bare Cu(111), reaction [C5H4N]* + MoO2Cl2 → Cl* + [C5H4N]MoO2Cl* at a full inhibitor layer of pyridine (bound by pyridine → C5H4N* + ½ H2; 4.7 per nm²), 1.48 nm² cell | rev-vdW-DF2//r2SCAN+rVV10 (remark: not checked against measurements) | reaction energy (from the separated reactants to the adsorbed products): 0.55 eV
the reaction NH3* + I* → NH2* + HI* on Ru(0001) | optB88-vdW//rev-vdW-DF2 (remark: not checked against measurements) | reaction energy (each species adsorbed separately): 2.20 eV
the reaction cyclo[CH(O)CHCHCHCHCH]* → cyclo[CCH(O)CHCHCHCH]* + H* on Mo(111) | rev-vdW-DF2 (remark: not checked against measurements) | reaction energy (each species adsorbed separately): -0.24 eV
SiOCH, modeled as methylated amorphous SiO2 with 2.8 Si-CH3 and 1.4 OH per nm², reaction O-H* + SiH(NMe2)3 → O-Si(NMe2)3* + H2 (SiH(NMe2)3 = tris(dimethylamino)silane), supercell area of 1.45 nm² | ωB97M-V//r2SCAN+rVV10 (remark: not checked against measurements; one patch of a glass that a learned potential made; the slab may have a lower form) | reaction energy (from the separated reactants to the adsorbed products): -1.92 eV | reaction energy (from the separated reactants to the separated products): -1.81 eV | desorption energy of the gaseous product: 0.11 eV
the reaction CH3N(CH)CH2CH2N(CH2)CH3* → CH3N(C)CH2CH2N(CH2)CH3* + H* on Al/Co-terminated CoAl(110) | r2SCAN+rVV10//rev-vdW-DF2 (remark: not checked against measurements; the slab's lower magnetic state isn't used) | reaction energy (each species adsorbed separately): -1.43 eV
reaction Ni(Me-amd)* → Ni* + Me-amd* on Ni(111), Me-amd: N,N'-dimethylacetamidinate | r2SCAN+rVV10//rev-vdW-DF2 (remark: this method puts whole depositions too far uphill) | reaction energy (each species adsorbed separately): 0.18 eV
amorphous HfO2 surface bearing 6.7 OH groups per nm², reaction Hf(NMe2)4 → HfC8H24N4(H)* (in which the surface's O-H bond parts, with what it took from the surface in brackets; Hf(NMe2)4 = tetrakis(dimethylamido)hafnium) at a full inhibitor layer of benzenethiol (bound by PhSH + OH* → C6H5S* + H2O; 4.2 per nm²), supercell area of 1.19 nm² | rev-vdW-DF2//r2SCAN+rVV10 (remark: not checked against measurements; a product has no bond to the surface, and might desorb; one patch of a glass that a learned potential made; other bonds change too) | reaction energy (from the separated reactants to the adsorbed products): -0.05 eV
bare W(110), reaction MoCl5 → MoCl4* + Cl* at a full inhibitor layer of pentanenitrile (bound by BuCN → C5H8N* + ½ H2; 2.7 per nm²), less one molecule per cell,, 1.48 nm² cell | r2SCAN+rVV10 (remark: not checked against measurements; other bonds change too) | reaction energy (from the separated reactants to the adsorbed products): -6.18 eV
reaction Ti(N(CH3)2)3(Cp)* → Ti(cyclo[CCHCHCHCH])(N(CH3)2)3* + H* on Si-terminated C49-TiSi2(021) (axes a < c < b) | r2SCAN+rVV10//rev-vdW-DF2 (remark: this method puts whole depositions too far uphill) | reaction energy (each species adsorbed separately): -0.70 eV
porous organosilicate glass (SiCOH) with two methyl groups to three Si (modelled as Si27C18O45H54), reaction Si-CH3 + H2 → Si-H + CH4 of one molecule with one Si-CH3 bond, at one 1.84 Å bond picked as typical, with the attacked Si bonded to 3 O and 1 C, and the leaving C to 3 H and 1 Si at angles of 111°, 111° and 112° to the bond | r2SCAN on r2SCAN+rVV10 geometries (remark: the same calculation in r2SCAN+rVV10 missed its lab check on reaction energies; the glass is a bond-switching model) | reaction energy (from the free gas and the empty glass, with the by-product removed to the gas, negative if favourable): -0.14 eV
a-SiBCN containing 8 at.% H (Si28B24N54C8H10 cell), reaction B-N + HF → B-F + H-N of one molecule with one B-N bond, for one representative 1.43 Å B–N bond, attacked B coordinated by 3 N, leaving N by 3 B, at 111° and 123° to the breaking bond | PBE0-D3(BJ) on r2SCAN+rVV10 geometries (remark: the same calculation in r2SCAN+rVV10 missed its lab check on reaction energies; the glass is a bond-switching model; this glass's gap and easiest reactions may be those of defects; the attacked bond doesn't fully break) | reaction energy (from the free gas and the empty glass, negative if favourable): -0.06 eV
unpassivated NiO(100) surface, etch step Cl2(g) → 2 Cl (each on 1 Ni) (Cl2 breaking its Cl-Cl bond), cell area 1.38 nm² | RPBE//r2SCAN+rVV10 (remark: not checked against measurements; no Hubbard U) | reaction energy (from the separated reactants to the product): -1.48 eV